Within r²SCAN, the (10-10) surface of Ir2B [P63/mmc] is found to have a workfunction of 5.39 eV.

the ThNi2Si2(103) surface [I4/mmm] (treated as non-magnetic) was studied in r²SCAN, where its workfunction equals 3.93 eV.